Task: estimate the r2SCAN meta-GGA result for PtCrNbO6 (P312, trigonal).
Answer: net magnetization 0.00 μB per atom

Q: What does r²SCAN+U give for II-Ni4Nb2O9?
A: The net magnetization is 0.00 μB per atom.

Task: estimate the r2SCAN meta-GGA result for Sr2Ni2Cu (P-3m1, trigonal).
Answer: net magnetization 0.00 μB per atom

Q: What does r²SCAN+U give for MgThV2O8 (P2_1, monoclinic)?
A: The net magnetization is 0.00 μB per atom.